Q: What does DFT-r2SCAN give for Cd3SbBr3 in Pm-3m (-1.2% biaxial strain in the (111) plane)?
A: The reflectance at 589 nm is 26.33 %, the refractive index at 589 nm is 2.861, the extinction coefficient at 589 nm is 0.792, the refractive index at 193 nm is 1.453 and the extinction coefficient at 193 nm is 1.171.

Q: What does PET-OMAD-S (machine-learned potential) give for Zr3InN2 in P63/mmc?
A: The lowest optical phonon at the zone centre (negative if imaginary) is 49.78 cm⁻¹.

Task: estimate the optB86b-vdW result for C8H10O4 in P21.
Answer: calculated band gap 4.83 eV

Task: estimate the MACE-MPA-0 (machine-learned potential) result for SnGeIn4Se8 in R3m.
Answer: formation energy -0.42 eV/atom

Q: What does TASK give for Cs2SnF6 (cesium hexafluorostannate(IV)) in Fm-3m?
A: The electron effective mass is 1.19 m_e.

Q: What does DFT (LDA) give for 2H-tungsten(IV) telluride in P63/mmc?
A: The calculated smallest direct gap is 0.956 eV.

Q: What does DFT-HSE06 give for VPtSe2Te2 in P-3m1?
A: The magnetic moment is 0.26 μB/atom.

Q: What does TM give for MoCr2C in Cmcm (+1.5% [100] uniaxial strain, lateral dimensions fixed)?
A: The density of states within about 0.2 eV of the Fermi level is 0.745 states/eV per atom.

Q: What does HSE06+D3 give for LuHI2 in P63/mmc (uniaxial strain ε = -0.8% along [11-20]) (remark: doubtful: the cell may not be fully relaxed)?
A: The lattice constant c is 15.82 Å, the density is 6.838 g/cm³ and the mean transverse strain is 0.324 %.

Q: What does vdW-DF2 give for cubic dimagnesium germanide (biaxial ε∥ = +1%, (111) plane)?
A: The volume is 23.1 Å³/atom.

Task: estimate the SevenNet-0 (machine-learned potential) result for double perovskite Cs2NaYbCl6.
Answer: formation energy -1.95 eV/atom

Q: What does DFT (LDA) give for Cu2CdSiSSe3 in Cm (remark: doubtful: it includes the strain energy of another functional's geometry)?
A: The formation energy is -0.41 eV/atom.